Relaxed structures from a DFT study of N on C's site at the Si core of the Frank partial of vacancy type in SiC (P63mc)

They can include metastable forms and reference structures, such as a clean host or a free molecule. Learned potentials proposed many of the starting structures, and made any amorphous part.

The defect in the dipole's cell (C359NSi360, charge +1), relaxed in r2SCAN:
720
Lattice="15.9459 -19.0004 0.0069 16.0182 19.0004 0.1043 0 0 12.3107" pbc="T T T"
C 15.935 -9.074 0.031
Si 19.473 -8.436 0.049
C 21.252 -8.997 0.052
C 14.196 -6.489 0.051
C 19.481 -6.547 0.072
Si 15.982 -5.93 0.069
Si 21.236 -5.868 0.074
C 16.031 -4.06 0.106
C 21.254 -3.999 0.095
C 10.71 -3.707 0.068
Si 17.794 -3.439 0.111
Si 12.549 -3.336 0.105
C 8.99 2.863 0.12
Si 21.252 3.995 0.146
C 10.69 5.603 0.117
Si 7.117 5.745 0.066
C 16.013 5.929 0.125
C 21.28 5.852 0.11
Si 12.458 6.373 0.12
Si 17.77 6.573 0.116
C 7.126 7.653 0.064
C 12.468 8.252 0.097
C 17.77 8.464 0.091
Si 10.659 8.679 0.087
Si 15.991 9.078 0.091
C 10.663 10.562 0.065
C 17.875 -1.565 0.152
C 12.693 -1.511 0.188
Si 10.982 -0.871 0.237
Si 16.133 -0.936 0.163
Si 21.361 -0.918 0.154
C 16.129 0.929 0.196
Si 14.391 1.549 0.21
Si 19.546 1.55 0.231
C 14.297 3.409 0.164
C 19.502 3.421 0.163
Si 10.735 3.744 0.155
Si 16.034 4.057 0.155
C 11.045 0.918 0.296
C 21.295 0.918 0.319
Si 9.224 1.024 0.399
Si 6.355 0.232 1.222
C 4.491 -0.357 1.343
C 7.998 -3.316 1.405
C 2.626 -2.901 1.442
Si 4.456 -2.304 1.416
Si 0.788 0.324 1.422
C 25.239 0.483 1.353
C 16.778 -16.753 1.467
C 18.615 -14.201 1.519
C 13.228 -14.038 1.498
Si 15.032 -13.487 1.512
Si 20.406 -13.519 1.547
C 15.039 -11.57 1.542
C 9.73 -11.099 1.517
Si 13.285 -10.823 1.535
C 7.945 -8.385 1.5
Si 11.514 -8.145 1.538
C 6.164 -5.672 1.475
Si 7.97 -5.221 1.461
Si 24.226 -1.111 1.535
C 30.887 -0.306 1.535
Si 27.178 0.528 1.479
C 6.348 2.285 1.478
Si 2.663 2.878 1.467
C 20.4 -11.589 1.574
Si 18.608 -10.997 1.561
C 18.598 -9.097 1.581
C 13.264 -8.932 1.555
C 23.924 -8.748 1.6
Si 16.83 -8.457 1.577
Si 22.118 -8.307 1.596
C 16.844 -6.568 1.604
C 22.118 -6.437 1.61
C 11.52 -6.265 1.557
Si 18.61 -5.938 1.614
Si 13.34 -5.831 1.592
Si 23.866 -5.712 1.6
C 18.647 -4.064 1.643
C 13.399 -3.983 1.639
C 23.846 -3.887 1.597
Si 20.396 -3.407 1.642
Si 9.817 -3.01 1.61
Si 25.501 -2.98 1.59
C 29.108 -2.934 1.564
C 27.343 2.525 1.568
Si 29.186 3.029 1.576
Si 8.039 3.306 1.632
Si 23.872 3.805 1.561
C 8.029 5.217 1.618
C 23.941 5.633 1.6
Si 25.759 6.01 1.593
Si 9.777 6.095 1.647
Si 20.412 6.513 1.643
C 9.797 7.98 1.628
Si 7.982 8.372 1.605
C 15.124 8.422 1.635
C 20.418 8.392 1.621
Si 23.995 8.73 1.608
Si 13.329 8.94 1.631
Si 18.654 9.08 1.625
C 13.319 10.84 1.607
C 18.642 10.977 1.606
Si 11.51 11.295 1.601
Si 22.201 11.419 1.601
Si 16.857 11.634 1.603
C 11.495 13.213 1.589
C 16.84 13.556 1.582
Si 13.217 14.085 1.58
Si 18.638 14.175 1.575
Si 14.971 16.754 1.552
Si 15.183 -3.418 1.651
C 15.279 -1.554 1.7
C 20.491 -1.544 1.684
Si 13.551 -0.916 1.726
Si 18.73 -0.94 1.695
Si 16.958 1.561 1.734
C 11.682 3.32 1.706
C 16.899 3.438 1.698
C 22.109 3.363 1.706
Si 13.412 3.989 1.698
Si 18.641 4.057 1.693
C 13.373 5.84 1.664
C 18.643 5.932 1.659
Si 15.125 6.536 1.659
C 9.951 -1.18 1.805
C 13.571 0.926 1.758
C 18.698 0.927 1.754
Si 11.83 1.506 1.809
Si 22.152 1.523 1.908
C 8.765 -0.068 2.047
C 7.282 -0.558 2.61
Si 24.45 1.265 2.838
Si 7.18 -2.508 2.899
Si 3.565 0.306 2.915
C 14.034 -16.691 3.002
Si 15.873 -16.097 3.011
C 15.91 -14.173 3.045
Si 12.381 -13.301 3.042
Si 8.847 -7.845 3.039
C 8.832 -5.948 3.018
Si 5.312 -4.945 3.006
C 5.345 -3.002 2.966
C 1.715 -0.324 2.951
C 28.051 -0.268 3.036
C 3.584 2.237 2.998
Si 5.404 2.908 3.026
Si 17.713 -13.556 3.061
C 17.715 -11.637 3.093
C 12.376 -11.391 3.069
Si 15.942 -10.969 3.086
Si 21.264 -10.886 3.121
Si 10.636 -10.565 3.059
C 15.935 -9.074 3.108
C 21.252 -8.996 3.129
C 10.599 -8.678 3.07
Si 14.179 -8.366 3.101
Si 19.474 -8.435 3.126
Si 24.798 -8.043 3.14
C 14.196 -6.489 3.128
C 19.482 -6.546 3.15
C 24.799 -6.169 3.138
Si 15.982 -5.93 3.147
Si 10.661 -5.57 3.095
Si 26.52 -5.272 3.134
C 10.71 -3.707 3.145
Si 22.991 -3.317 3.134
C 26.491 -3.336 3.127
Si 28.158 -2.339 3.098
C 23.155 -1.41 3.107
Si 29.96 0.355 3.07
N 24.709 3.096 3.079
Si 26.559 3.335 3.107
C 5.382 4.871 3.079
C 26.584 5.231 3.133
Si 7.117 5.745 3.144
Si 23.07 6.337 3.137
C 7.126 7.653 3.142
C 23.078 8.205 3.145
C 10.662 10.562 3.143
C 21.304 10.848 3.143
C 15.974 10.981 3.146
Si 14.174 11.551 3.142
Si 19.537 11.589 3.141
C 14.146 13.493 3.122
C 19.528 13.508 3.118
Si 15.928 14.187 3.117
C 15.901 16.118 3.094
Si 17.726 16.751 3.082
Si 21.236 -5.867 3.152
C 16.031 -4.06 3.184
C 21.254 -3.998 3.173
Si 17.794 -3.439 3.189
Si 12.549 -3.336 3.182
C 17.875 -1.565 3.23
Si 16.133 -0.936 3.241
Si 21.352 -0.919 3.229
C 8.99 2.863 3.198
C 14.297 3.409 3.242
C 19.495 3.421 3.236
Si 10.735 3.744 3.233
Si 21.241 3.999 3.228
Si 16.033 4.057 3.233
C 10.69 5.603 3.195
C 16.012 5.93 3.202
C 21.277 5.853 3.185
Si 12.458 6.373 3.198
Si 17.769 6.573 3.194
C 12.468 8.252 3.175
C 17.769 8.464 3.169
Si 10.659 8.679 3.165
Si 21.32 8.961 3.156
Si 15.991 9.079 3.169
C 12.693 -1.511 3.266
Si 10.982 -0.871 3.315
C 16.128 0.929 3.274
Si 14.391 1.549 3.288
Si 19.53 1.549 3.306
C 11.045 0.918 3.374
C 21.267 0.912 3.39
Si 9.224 1.023 3.477
Si 6.355 0.232 4.3
C 4.49 -0.357 4.421
C 25.25 0.49 4.413
C 16.778 -16.753 4.544
Si 7.97 -5.221 4.539
C 7.998 -3.316 4.483
C 2.626 -2.901 4.52
Si 4.456 -2.304 4.494
Si 0.788 0.324 4.5
Si 2.663 2.878 4.545
C 18.615 -14.201 4.596
C 13.229 -14.037 4.576
Si 15.032 -13.486 4.588
Si 20.406 -13.519 4.625
C 15.039 -11.57 4.619
C 9.73 -11.099 4.595
Si 18.608 -10.997 4.639
Si 13.285 -10.822 4.613
C 13.264 -8.932 4.631
C 7.945 -8.385 4.578
Si 11.514 -8.145 4.615
C 11.52 -6.265 4.634
C 6.164 -5.672 4.553
C 29.108 -2.933 4.642
Si 24.225 -1.099 4.614
C 30.887 -0.305 4.611
Si 27.186 0.531 4.551
C 6.348 2.285 4.556
C 27.345 2.528 4.629
Si 29.187 3.031 4.647
Si 14.971 16.754 4.63
C 20.4 -11.589 4.651
C 18.598 -9.096 4.658
C 23.924 -8.748 4.678
Si 16.83 -8.457 4.654
Si 22.119 -8.306 4.673
C 16.844 -6.568 4.682
C 22.119 -6.435 4.688
Si 18.61 -5.938 4.692
Si 13.34 -5.831 4.669
Si 23.866 -5.709 4.677
C 18.647 -4.064 4.721
C 13.399 -3.983 4.717
C 23.847 -3.883 4.673
Si 15.183 -3.418 4.729
Si 20.396 -3.407 4.721
Si 9.817 -3.01 4.688
Si 25.501 -2.973 4.669
Si 8.039 3.306 4.71
Si 23.867 3.814 4.678
C 8.029 5.217 4.696
C 23.94 5.639 4.653
C 13.373 5.84 4.742
C 18.643 5.932 4.737
Si 25.759 6.01 4.683
Si 9.777 6.095 4.725
Si 15.125 6.536 4.737
Si 20.412 6.513 4.722
C 9.797 7.98 4.706
Si 7.982 8.372 4.683
C 15.124 8.422 4.712
C 20.418 8.392 4.699
Si 23.995 8.729 4.685
Si 13.329 8.94 4.709
Si 18.654 9.08 4.703
C 13.319 10.84 4.685
C 18.642 10.977 4.683
Si 11.51 11.296 4.679
Si 22.201 11.42 4.679
Si 16.857 11.634 4.681
C 11.495 13.213 4.666
C 16.84 13.556 4.659
Si 13.217 14.085 4.657
Si 18.638 14.175 4.653
C 15.279 -1.554 4.778
C 20.491 -1.544 4.763
Si 13.551 -0.916 4.804
Si 18.73 -0.94 4.774
C 13.571 0.926 4.837
C 18.695 0.926 4.834
Si 16.957 1.561 4.813
C 11.682 3.32 4.784
C 16.899 3.438 4.775
C 22.107 3.351 4.754
Si 13.412 3.989 4.776
Si 18.64 4.057 4.771
C 9.951 -1.18 4.883
Si 11.83 1.506 4.887
Si 22.164 1.503 4.962
C 8.765 -0.068 5.125
C 7.281 -0.558 5.688
Si 24.471 1.27 5.917
C 5.344 -3.002 6.044
Si 7.18 -2.508 5.977
C 1.715 -0.324 6.029
Si 3.565 0.306 5.993
C 14.031 -16.69 6.077
Si 15.871 -16.096 6.088
C 15.91 -14.172 6.122
Si 17.713 -13.556 6.138
Si 12.385 -13.293 6.122
C 12.382 -11.383 6.148
Si 10.639 -10.565 6.138
C 10.6 -8.677 6.147
Si 8.847 -7.845 6.117
C 8.832 -5.948 6.096
Si 5.312 -4.945 6.084
C 28.052 -0.265 6.112
Si 29.959 0.356 6.146
C 3.584 2.237 6.075
Si 5.404 2.908 6.103
C 17.715 -11.637 6.17
Si 15.942 -10.969 6.164
Si 21.264 -10.886 6.199
C 15.935 -9.074 6.186
C 21.252 -8.996 6.207
Si 14.179 -8.366 6.178
Si 19.473 -8.435 6.204
Si 24.798 -8.043 6.217
C 14.196 -6.489 6.205
C 19.481 -6.546 6.227
C 24.799 -6.169 6.214
Si 15.982 -5.93 6.224
Si 21.236 -5.867 6.23
Si 10.661 -5.57 6.172
Si 26.52 -5.272 6.211
C 10.71 -3.707 6.223
Si 22.991 -3.317 6.213
C 26.492 -3.338 6.204
Si 28.157 -2.338 6.176
C 23.156 -1.416 6.187
C 24.704 3.091 6.154
Si 26.549 3.332 6.191
C 5.382 4.871 6.157
C 26.601 5.249 6.213
Si 7.117 5.745 6.222
Si 23.073 6.332 6.219
C 7.126 7.653 6.22
C 23.079 8.202 6.22
C 17.769 8.464 6.246
Si 10.659 8.679 6.242
Si 21.321 8.96 6.233
Si 15.991 9.078 6.247
C 10.662 10.562 6.22
C 21.304 10.848 6.22
C 15.974 10.981 6.224
Si 14.174 11.551 6.22
Si 19.537 11.589 6.218
C 14.146 13.494 6.199
C 19.528 13.508 6.196
Si 15.928 14.188 6.194
C 15.901 16.118 6.172
Si 17.726 16.751 6.16
C 16.032 -4.06 6.261
C 21.254 -3.998 6.25
Si 17.794 -3.439 6.267
Si 12.55 -3.336 6.26
C 17.875 -1.565 6.308
C 12.693 -1.511 6.344
Si 16.133 -0.936 6.319
Si 21.357 -0.917 6.309
C 8.99 2.863 6.276
C 14.297 3.409 6.32
C 19.5 3.42 6.309
Si 10.735 3.744 6.311
Si 21.252 3.99 6.304
Si 16.033 4.056 6.311
C 10.69 5.603 6.272
C 21.28 5.848 6.259
C 16.012 5.929 6.28
Si 12.458 6.373 6.276
Si 17.77 6.573 6.272
C 12.468 8.252 6.253
Si 10.982 -0.871 6.393
C 16.128 0.929 6.353
Si 14.391 1.549 6.366
Si 19.538 1.549 6.381
C 11.046 0.918 6.452
C 21.277 0.916 6.463
Si 9.225 1.023 6.555
Si 6.354 0.232 7.377
C 4.49 -0.356 7.499
C 25.258 0.461 7.497
C 16.777 -16.752 7.621
C 6.164 -5.673 7.631
Si 7.969 -5.221 7.617
C 7.998 -3.316 7.561
C 2.626 -2.901 7.598
Si 4.455 -2.304 7.571
Si 0.787 0.324 7.577
Si 27.186 0.531 7.631
C 6.348 2.285 7.634
Si 2.663 2.878 7.622
C 18.615 -14.2 7.674
C 13.232 -14.036 7.654
Si 15.033 -13.486 7.667
Si 20.406 -13.519 7.702
C 15.041 -11.569 7.697
C 20.4 -11.589 7.729
C 9.731 -11.096 7.673
Si 18.608 -10.997 7.716
Si 13.287 -10.82 7.691
C 18.598 -9.097 7.736
C 13.265 -8.93 7.709
Si 16.83 -8.457 7.732
C 7.944 -8.386 7.655
Si 11.514 -8.144 7.693
C 11.52 -6.264 7.711
Si 13.34 -5.831 7.747
Si 25.498 -2.98 7.747
C 29.107 -2.933 7.719
Si 24.229 -1.108 7.694
C 30.887 -0.305 7.689
C 27.363 2.523 7.714
Si 29.188 3.029 7.728
Si 23.876 3.806 7.734
C 23.936 5.648 7.741
C 11.495 13.213 7.743
C 16.84 13.556 7.737
Si 13.216 14.085 7.735
Si 18.637 14.175 7.73
Si 14.97 16.755 7.707
C 23.924 -8.748 7.755
Si 22.118 -8.307 7.751
C 16.844 -6.568 7.76
C 22.118 -6.437 7.766
Si 18.61 -5.938 7.77
Si 23.865 -5.713 7.755
C 18.647 -4.064 7.799
C 13.399 -3.983 7.794
C 23.845 -3.89 7.751
Si 15.183 -3.418 7.806
Si 20.396 -3.406 7.798
Si 9.817 -3.01 7.765
C 20.493 -1.543 7.841
Si 8.039 3.306 7.788
C 22.097 3.358 7.844
Si 18.645 4.056 7.847
C 8.029 5.217 7.774
C 13.374 5.84 7.819
C 18.645 5.931 7.814
Si 25.757 6.01 7.757
Si 9.777 6.095 7.803
Si 15.126 6.536 7.815
Si 20.415 6.51 7.799
C 9.797 7.98 7.784
Si 7.982 8.372 7.761
C 15.124 8.422 7.79
C 20.42 8.391 7.776
Si 23.996 8.728 7.763
Si 13.329 8.939 7.787
Si 18.655 9.079 7.78
C 13.319 10.84 7.763
C 18.642 10.977 7.761
Si 11.51 11.295 7.756
Si 22.201 11.419 7.757
Si 16.857 11.634 7.759
C 15.28 -1.554 7.856
Si 13.551 -0.916 7.882
Si 18.732 -0.939 7.852
C 13.572 0.926 7.915
C 18.701 0.927 7.911
Si 16.961 1.561 7.89
C 11.682 3.32 7.862
C 16.902 3.438 7.852
Si 13.412 3.989 7.854
C 9.951 -1.18 7.96
Si 11.831 1.505 7.965
Si 22.169 1.513 8.04
C 8.765 -0.068 8.202
C 7.281 -0.558 8.766
Si 24.478 1.273 8.983
C 5.344 -3.002 9.121
Si 7.18 -2.508 9.054
C 1.714 -0.324 9.107
Si 3.564 0.306 9.071
C 14.036 -16.69 9.158
Si 15.872 -16.096 9.167
C 15.912 -14.172 9.201
Si 17.713 -13.555 9.216
Si 12.384 -13.293 9.197
C 17.716 -11.637 9.248
C 12.383 -11.382 9.225
Si 15.943 -10.968 9.242
Si 10.639 -10.564 9.214
C 10.6 -8.676 9.225
Si 8.846 -7.846 9.195
C 8.832 -5.949 9.173
Si 5.312 -4.945 9.162
C 28.056 -0.268 9.192
Si 29.959 0.356 9.225
C 3.583 2.237 9.153
Si 5.403 2.908 9.181
C 24.7 3.092 9.249
C 5.381 4.871 9.234
C 15.9 16.118 9.249
Si 17.726 16.751 9.238
Si 21.264 -10.886 9.276
C 15.935 -9.074 9.264
C 21.252 -8.997 9.284
Si 14.179 -8.365 9.256
Si 19.473 -8.436 9.282
Si 24.798 -8.044 9.295
C 14.196 -6.488 9.283
C 19.481 -6.547 9.305
C 24.8 -6.171 9.292
Si 15.982 -5.93 9.302
Si 21.235 -5.868 9.308
Si 10.661 -5.57 9.25
Si 26.521 -5.273 9.289
C 16.032 -4.059 9.339
C 21.254 -3.999 9.328
C 10.71 -3.707 9.301
Si 17.795 -3.438 9.345
Si 12.549 -3.336 9.338
Si 22.991 -3.32 9.29
C 26.493 -3.34 9.282
Si 28.157 -2.337 9.254
C 23.156 -1.42 9.264
Si 26.546 3.329 9.265
C 26.602 5.249 9.289
C 10.69 5.603 9.35
Si 7.117 5.745 9.299
C 21.279 5.851 9.34
Si 23.075 6.334 9.294
Si 17.772 6.572 9.35
C 7.126 7.653 9.297
C 23.078 8.205 9.3
C 12.468 8.252 9.33
C 17.77 8.463 9.324
Si 10.659 8.679 9.32
Si 21.322 8.96 9.311
Si 15.992 9.078 9.324
C 10.663 10.561 9.298
C 21.304 10.848 9.298
C 15.974 10.981 9.302
Si 14.174 11.551 9.297
Si 19.537 11.589 9.296
C 14.146 13.494 9.277
C 19.527 13.508 9.274
Si 15.927 14.188 9.272
C 17.876 -1.564 9.386
C 12.693 -1.511 9.422
Si 16.134 -0.936 9.397
Si 21.36 -0.916 9.386
C 16.131 0.93 9.431
Si 14.393 1.549 9.444
C 8.99 2.863 9.353
C 14.299 3.409 9.398
C 19.498 3.421 9.391
Si 10.735 3.744 9.388
Si 21.25 3.992 9.381
Si 16.036 4.056 9.388
C 16.014 5.929 9.358
Si 12.458 6.373 9.353
Si 10.982 -0.871 9.47
C 11.045 0.917 9.529
C 21.283 0.916 9.543
Si 19.543 1.551 9.46
Si 9.225 1.023 9.632
Si 6.354 0.232 10.455
C 7.998 -3.316 10.638
Si 4.456 -2.305 10.649
C 4.49 -0.356 10.576
C 25.259 0.46 10.574
C 16.777 -16.753 10.701
C 13.232 -14.037 10.731
Si 15.033 -13.486 10.744
C 9.732 -11.096 10.749
C 7.944 -8.386 10.734
C 6.164 -5.673 10.708
Si 7.969 -5.221 10.694
C 2.626 -2.901 10.675
Si 0.786 0.324 10.656
Si 27.186 0.53 10.708
C 6.348 2.285 10.711
Si 2.662 2.878 10.701
C 18.615 -14.201 10.752
Si 20.406 -13.519 10.78
C 15.041 -11.569 10.774
C 20.4 -11.589 10.807
Si 18.608 -10.997 10.794
Si 13.287 -10.82 10.767
C 18.598 -9.097 10.814
C 13.265 -8.93 10.787
C 23.924 -8.749 10.833
Si 16.83 -8.457 10.81
Si 22.118 -8.308 10.828
Si 11.514 -8.144 10.771
C 16.844 -6.568 10.837
C 22.118 -6.438 10.843
C 11.52 -6.264 10.79
Si 18.61 -5.938 10.847
Si 13.34 -5.831 10.825
Si 23.865 -5.715 10.832
C 23.845 -3.892 10.829
Si 9.817 -3.01 10.843
Si 25.499 -2.982 10.823
C 29.107 -2.933 10.798
Si 24.23 -1.11 10.768
C 30.886 -0.305 10.768
C 27.362 2.523 10.794
Si 29.187 3.029 10.805
Si 23.877 3.805 10.81
C 23.936 5.648 10.822
Si 25.757 6.01 10.83
Si 7.982 8.372 10.838
Si 23.996 8.727 10.841
C 13.319 10.84 10.84
C 18.642 10.977 10.839
Si 11.51 11.295 10.834
Si 22.201 11.419 10.834
Si 16.857 11.634 10.836
C 11.495 13.212 10.821
C 16.84 13.556 10.815
Si 13.216 14.085 10.813
Si 18.637 14.175 10.808
Si 14.97 16.754 10.786
C 18.648 -4.064 10.877
C 13.399 -3.983 10.872
Si 15.183 -3.418 10.884
Si 20.397 -3.406 10.876
C 15.279 -1.554 10.933
C 20.494 -1.542 10.92
Si 18.733 -0.939 10.93
Si 8.039 3.306 10.865
C 11.682 3.32 10.939
C 16.903 3.438 10.932
C 22.097 3.361 10.927
Si 13.412 3.989 10.931
Si 18.645 4.056 10.927
C 8.029 5.217 10.851
C 13.374 5.84 10.897
C 18.645 5.931 10.893
Si 9.777 6.095 10.88
Si 15.126 6.536 10.892
Si 20.416 6.511 10.876
C 9.797 7.98 10.861
C 15.124 8.422 10.868
C 20.42 8.391 10.855
Si 13.329 8.939 10.864
Si 18.655 9.079 10.858
C 9.951 -1.18 11.038
Si 13.551 -0.916 10.959
C 13.571 0.926 10.992
C 18.706 0.928 10.991
Si 11.83 1.506 11.042
Si 16.963 1.561 10.969
Si 22.172 1.516 11.119
C 8.765 -0.069 11.28
C 7.282 -0.558 11.843
Si 24.477 1.272 12.049
Si 7.18 -2.508 12.132
Si 3.565 0.306 12.148
C 14.03 -16.691 12.238
Si 15.871 -16.097 12.246
Si 5.312 -4.945 12.239
C 5.344 -3.002 12.199
C 1.715 -0.324 12.185
C 3.584 2.237 12.231
C 15.91 -14.172 12.279
Si 17.713 -13.556 12.294
Si 12.385 -13.293 12.272
C 17.715 -11.637 12.326
C 12.382 -11.383 12.302
Si 15.942 -10.969 12.319
Si 10.639 -10.565 12.29
C 10.6 -8.677 12.303
Si 14.179 -8.366 12.334
Si 8.847 -7.845 12.272
C 8.832 -5.948 12.251
Si 10.661 -5.57 12.328
Si 28.156 -2.339 12.332
C 23.158 -1.421 12.34
C 28.049 -0.267 12.273
Si 29.957 0.355 12.305
Si 5.404 2.908 12.259
C 24.701 3.091 12.343
Si 26.548 3.332 12.337
C 5.382 4.871 12.312
Si 15.928 14.188 12.35
C 15.9 16.118 12.327
Si 17.726 16.751 12.315
Si 21.264 -10.886 12.354
Si 24.798 -8.044 12.373
C 24.799 -6.17 12.371
Si 26.521 -5.274 12.366
Si 22.991 -3.321 12.366
C 26.492 -3.34 12.359
C 26.602 5.249 12.365
Si 23.076 6.33 12.37
C 23.081 8.201 12.381
Si 21.321 8.959 12.389
C 21.305 10.847 12.376
C 15.974 10.981 12.379
Si 14.174 11.551 12.375
Si 19.537 11.589 12.374
C 14.146 13.493 12.355
C 19.528 13.508 12.351
